Mo(CH2CHCH2)Cp adsorbed on Mo(321) | rev-vdW-DF2 | net atoms-in-molecules (AIM) charge of the adsorbate: -1.59 e | work-function difference between the surface with and without the adsorbate, one adsorbate per 1.11 nm²: -0.62 eV | wavenumber of the stiffest harmonic adsorbate mode: 3061 cm-1
CCHCHCHCHO/Rh(211) adsorption system | rev-vdW-DF2 | net atoms-in-molecules (AIM) charge of the adsorbate: -0.81 e | work-function difference between the surface with and without the adsorbate, one adsorbate per 1.07 nm²: -0.36 eV | wavenumber of the stiffest harmonic adsorbate mode: 3024 cm-1
borosilicate glass with four B to 15 Si (modelled as Si30B8O72), reaction B-O + H2O → B-OH + H-O of one molecule with one B-O bond, at one 1.36 Å bond picked as typical, with the attacked B bonded to 3 O, and the leaving O to 1 B and 1 Si at an angle of 150° to the bond | transition-state theory on r2SCAN+rVV10 (remark: not checked against measurements; the glass is a bond-switching model; no tunnelling or back reaction) | log10 of the pre-exponential factor in s⁻¹ at 900 °C, including the zero-point contribution: 13.4
clean Ru(0001), reaction Ru(EtCp)2 → C14H17Ru* + H* (by C-H scission; Ru(EtCp)2 = bis(ethylcyclopentadienyl)ruthenium) at a full inhibitor layer of ethanol (bound by EtOH → C2H5O* + ½ H2; 5.7 per nm²), less one molecule per cell,, simulation cell cross-section 1.57 nm² | r2SCAN+rVV10 (remark: not checked against measurements; the inhibitors move aside, over an unknown barrier) | ΔE_rxn (separated reactants → adsorbed products): -0.28 eV
freestanding (100)-oriented monoclinic HfO2 (P21/c) thin film with a thickness of 6 cation layers, with 1 adsorbed HCl per face in a 27 Å² surface unit cell | one-shot HSE06 on r2SCAN+rVV10 orbitals and geometries (remark: this method missed its lab check; sensitive to the arrangement of H; the k-mesh can miss a band edge) | depth of the bulk valence band maximum below the average of the two surface vacuum levels: 9.45 eV
amorphous Si3N4 film surface with NH2 and NH site densities of 4.3 and 4.3 nm⁻², respectively, reaction [C2H2O2]H* + RuO4 → [C2H2O2]ORuO2(OH)* at a full inhibitor layer of acetic acid (bound by AcOH + NH2* → C2H3O2* + NH3; 4.3 per nm²), simulation cell cross-section 1.16 nm² | rev-vdW-DF2//r2SCAN+rVV10 (remark: not checked against measurements; its edge-sharing tetrahedra may be unusually reactive; one patch of a glass that a learned potential made; the slab has a lower form) | ΔE_rxn (separated reactants → adsorbed products): -0.84 eV
gas-phase dissociation SnH3Et → SnH2Et + H | CCSD(T)//ωB97X-D3(BJ) (remark: not checked against measurements) | bond cleavage energy at 0 K: 3.23 eV
vacuum-separated ZrO2 (010) slab containing 6 cation planes and constructed from the antipolar orthorhombic structure (space group Pbca), planes indexed in a 10.1 Å × 5.3 Å × 5.1 Å cell, no surface passivation, after in-plane cell relaxation, using pre-relaxation areas | r2SCAN on r2SCAN+rVV10 geometries (remark: not checked against measurements) | surface energy (mean of both faces): 1.67 J m⁻² | total energy relative to the bulk m-phase (P21/c): 483.7 meV per cation | relative energy of the parent bulk polymorph, referenced to bulk monoclinic P21/c: 39.8 meV per cation | absolute value of the vacuum-level discontinuity across the film: 0.00 eV
layered Ruddlesden-Popper perovskite Sr3Ti2O7, (001) film clamped to the lattice of SrMoO3, space group Cmc21, the ideal Ruddlesden-Popper cell's axes a ≤ b, single domain at 0 K and fixed strain | DFT-LDA (remark: the same calculation in r2SCAN+rVV10 missed its lab check; functionals give different space groups; the cell is polar, so this may be a frozen ferroelectric's response) | min. principal dielectric constant (static): 23.3 | intermediate principal static dielectric constant: 173 | static dielectric constant ε_s (largest principal component): 228
the gas-phase dissociative electron attachment e⁻ + SiPh(OMe)2 → Si(OMe)2 + Ph⁻ | ωB97M-V//ωB97X-D3(BJ) (remark: not checked against measurements) | thermodynamic threshold (T = 0 K): 0.87 eV
amorphous oxide with a metal composition of In:Ga:Zn = 5:1:6, O atom (bonded to 1 In, 1 Ga and 2 Zn; 3.20 Å from the defect) at an O vacancy holding two H (charge 0; as two H on metals; the missing O was bonded to 1 In and 3 Zn; nearest metals Zn at 1.9 Å, Zn at 1.9 Å, In at 2.1 Å, Zn at 2.2 Å and In at 3.6 Å) | r2SCAN meta-GGA (remark: not checked against measurements; a learned potential made the glass; with the core hole its sign may differ) | initial-state ΔBE(O 1s) vs. the O mean in the defect-free film: 0.15 eV | initial-state O 1s core-level binding energy shift relative to the same atom in the defect-free structure: -0.04 eV
diamond cubic Si in Fd-3m, Sn substitutional neighboring F at an interstitial site, charge state -1, C_3v symmetry | HSE06 at r2SCAN's lattice | length of the F–Si bond at the defect center in a supercell of 64 lattice sites with single-k-point sampling: 1.804 Å
aqueous [Ru(C2H8N2)(H2O)4]³⁺ ion, octahedral, doublet, ligand bound by 2 amine N; ligand, in any protonation state: ethylenediamine | ωB97M-V/SMD//B3LYP-D4 with 12 explicit outer waters | summed IAO partial charge of the outer waters: 0.75 e
SiGe (space group F-43m) doped with 8.7×10²⁰ cm⁻³ In occupying 3.7% of the Si sublattice, non-SOC calculation, ordered alloy host at its undoped r2SCAN lattice constants, periodic neutral impurity array | LAK on r2SCAN geometries (remark: not checked against measurements) | undoped-host L-valley offset E_L − E_c: 0.451 eV | doping-induced shift of the L valley relative to the conduction band edge: 0.004 eV
a free-standing (110) film of 12 cation layers cut from monoclinic (P21/c) Hf0.5Zr0.5O2, Hf and Zr in alternate planes, bare | r2SCAN+rVV10 (remark: not checked against measurements) | distance between cation planes 7 and 8, counting from the side with the higher vacuum potential: 1.495 Å | distance between cation planes 8 and 9, counting from the side with the higher vacuum potential: 2.143 Å | distance between cation planes 9 and 10, counting from the side with the higher vacuum potential: 1.447 Å | distance between cation planes 10 and 11, counting from the side with the higher vacuum potential: 2.257 Å | distance between cation planes 11 and 12, counting from the side with the higher vacuum potential: 1.272 Å
combined attack of HF and H3O⁺ on a Ge(OH)3-OGeH3 cluster representing GeO2 with Ge–O bond rupture in aqueous medium, 3 further explicit waters, etchant at 1 mol/L, its parts already together, a second alternative to the lowest path found, associative path | r2SCAN-D4/SMD//B3LYP-D4 (remark: this method missed its lab check) | largest free energy barrier at 25 °C measured from the reactants or any preceding minimum: 32.9 kJ/mol
clean C54-TiSi2(001), reaction Hf(OtBu)4 → C16H35HfO4* + H* (by C-H scission; Hf(OtBu)4 = tetrakis(tert-butoxo)hafnium), simulation cell cross-section 1.57 nm² | rev-vdW-DF2//r2SCAN+rVV10 (remark: not checked against measurements; the slab has a lower form) | ΔE_rxn (separated reactants → adsorbed products): -2.51 eV
substitutional B at the Si site 1.6 Å below the Ni/Si-terminated NiSi(010) surface, cell edges b₀ < a₀ < c₀ | RPBE on rescaled rev-vdW-DF2 geometries (remark: the same calculation in rev-vdW-DF2 missed its lab check on pure metals) | energy change on replacing one silicon atom with boron drawn from gaseous BH3 less 3/2 H2, the removed atom going to solid silicon: 0.20 eV | energy of the impurity at this site relative to the same kind of site 5.0 Å deep (negative means more stable here): -0.18 eV
single HfSe2 sheet on a polar monolayer In2S3 substrate of the α-In2Se3 structure type, 1×1 on 1×1 supercell, polar layer strained to match, polarization pointing away from HfSe2, which sits on the sixfold-coordinated side | HSE06 on r2SCAN+rVV10 geometries (remark: not checked against measurements) | valence band offset (HfSe2 VBM minus polar-layer VBM): 1.430 eV | E_VBM(HfSe2) − E_vac(below the polar layer): -4.412 eV | conduction band offset ΔE_c (HfSe2 minus polar layer): 0.495 eV | HfSe2 CB edge vs. vacuum below the polar layer: -3.167 eV
nitrogen dangling bond backed by one aluminum and two gallium atoms in the vicinity of the Al2O3/Al0.25Ga0.75N(0001) interface, 1.1 Å into the Al0.25Ga0.75N from interface 2, the N face, (000-1), of Al0.25Ga0.75N against Al2O3, total charge 0, reaction: N• + H2 → N-H + H | HSE06 hybrid DFT (remark: one path at one site in one model; a doubtful saddle; no saddle lies above both ends; not checked against measurements) | apparent reaction barrier measured from the isolated neutral dangling bond and gaseous H2: 0.85 eV
clean TiN(100) surface, O atom (in C8H10O2Ru; bonded to C, and to Ti of the surface; O-C 1.20 Å, O-surface Ti 2.22 Å) of the adsorbed product of the step Ru(dmbd)(CO)3 → Ru(dmbd)(CO)2* + CO* (dmbd = 2,3-dimethylbutadiene), θ = 0.86 nm⁻² | PBEsol ΔSCF on r2SCAN+rVV10 geometries (remark: not checked against measurements; the product may have lower forms) | E_B(O 1s) + φ(adsorbate-free surface) − E_B(O 1s of gaseous Ru(dmbd)(CO)3, site bonded to C): -3.92 eV
gas-phase reaction MoOCl4 + Si(NH2)(OSiH3)3 → Mo(OSi(OSiH3)3)(NH2)Cl4, second reactant: a molecular model of an amino group on oxide; surface modeled: silicon oxynitride | transition-state theory with Eckart tunneling on r2SCAN-D4//ωB97X-D3(BJ) (ωB97X-V for some structures) (remark: not checked against measurements) | log10 of the high-pressure-limit rate constant (cm³ molecule⁻¹ s⁻¹) at 100 °C: -27.1 | log10 of the high-pressure-limit rate constant (cm³ molecule⁻¹ s⁻¹) at 200 °C: -25.1 | log10 of the high-pressure-limit rate constant (cm³ molecule⁻¹ s⁻¹) at 300 °C: -23.8 | log10 of the high-pressure-limit rate constant (cm³ molecule⁻¹ s⁻¹) at 400 °C: -22.8
amorphous InGaZnO4 of low density (4.75 g/cm³), O atom (neighbours Ga at 1.83 Å (which has 4 O), Zn at 1.86 Å (3 O), Ga at 1.92 Å (3 O); 2.27 Å from the defect) at an O vacancy (charge 0; the missing O was bonded to 1 In, 1 Ga and 1 Zn; nearest metals Ga at 1.5 Å, In at 1.9 Å, Zn at 2.2 Å, Ga at 3.3 Å and Ga at 3.4 Å) | r2SCAN meta-GGA (remark: such values missed their lab check; a learned potential made the glass) | ¹⁷O C_Q: 3.86 MHz | EFG tensor asymmetry: 0.73
Si0.5Ge0.5(100)(2×1) with one H per dimer atom, etch step H2O2(g) → H2O (near the surface, with no covalent bond to it) + O (on the site's own Ge and its neighbour Si), with the surface's Ge-Si (the named bond) parted (the first reaction of H2O2 near the Ge-Si dimer bond of (*Si)2(*SiH)GeH), one Si at the site coordinated before the step to H at 1.49 Å and Ge at 2.38, 2.39 and 2.44 Å, 1.22 nm² simulation cell | HSE06-D3(BJ)//r2SCAN+rVV10 (remark: not checked against measurements; one random arrangement of the alloy) | reactant adsorption energy before reaction (negative means binding): -0.22 eV | E(product) − E(separated reactants): -4.58 eV
gaseous TaCl5, partial pressure 10 Pa in 100 Pa of N2 | r2SCAN-D4//PBE0-D3(BJ) (remark: not checked against measurements) | log10 of the thermodynamic equilibrium fraction of formula units found as monomers at T = 100 °C: 0.0 | log10 of the thermodynamic equilibrium fraction of formula units found as monomers at T = 200 °C: 0.0 | log10 of the thermodynamic equilibrium fraction of formula units found as monomers at T = 300 °C: 0.0 | log10 of the thermodynamic equilibrium fraction of formula units found as monomers at T = 400 °C: 0.0
gas-phase electron-impact dissociative ionization e + MoCl5(SH) → MoCl5⁺ + SH + 2e | r2SCAN-D4//ωB97X-D3(BJ) (remark: not checked against measurements) | thermodynamic threshold (T = 0 K): 9.84 eV
entrance-channel complex of the gas-phase Rh(CH2CHCH2)3 + AlCl3 → Rh(CH2CHCH2)2Cl + Al(CH2CHCH2)Cl2 exchange reaction, S = 0 | ωB97X-D3(BJ) | r(Rh–C) of the scissile bond: 2.13 Å | Mayer bond order (MBO) of the Rh–C bond cleaved during the reaction: 1.42 | r(Al–Cl) of the scissile bond: 2.12 Å | Mayer bond order (MBO) of the Al–Cl bond cleaved during the reaction: 1.11 | Rh–Cl separation for the bond created by the reaction: 4.98 Å | MBO of the Rh–Cl bond that forms in the reaction: 0.00
gas-phase dissociative ionization e⁻ + Si(nBu)Cl3 → SiCl3 + nBu⁺ (rearranged) + 2 e⁻ | B2GP-PLYP-D3(BJ)//ωB97X-D3(BJ) (remark: not checked against measurements) | thermodynamic threshold (T = 0 K): 10.91 eV
the gas-phase dissociative ionization e⁻ + MoF5(NH2) → MoF5 + NH2⁺ + 2 e⁻ | CCSD(T)//ωB97X-D3(BJ) (remark: not checked against measurements; some of this molecule's thresholds have a large triples correction) | thermodynamic threshold (T = 0 K): 13.41 eV
clean NiAl(110) surface, C atom (bonded to 2 H, O and C; one of 4 alike) of intact adsorbed Si(OEt)4, θ = 1.08 nm⁻² | PBEsol ΔSCF on r2SCAN+rVV10 geometries (remark: not checked against measurements; partly dissociated, with a bond stretched by over 18%; the hole is probably overscreened in this small cell) | core-level C 1s binding-energy shift (relative to C bonded to 2 H, O and C in gaseous Si(OEt)4, after adding the adsorbate-free surface's work function): -0.44 eV
gas-phase dissociative ionization e⁻ + IrCp(CO)2 → Ir(CO)2⁺ + Cp + 2 e⁻ | B2GP-PLYP-D3(BJ)//ωB97X-D3(BJ) (remark: not checked against measurements; a ground state's spin is unsure) | thermodynamic threshold (T = 0 K): 12.91 eV
gaseous IrFCl, name: chlorofluoroiridium | r2SCAN-D4//ωB97X-D3(BJ) (remark: not checked against measurements) | vertical ionization energy: 10.01 eV | adiabatic ionization energy (AIE): 9.97 eV | EA_vert: 2.59 eV | adiabatic electron affinity (AEA): 2.68 eV | vertical detachment energy of the anion: 2.80 eV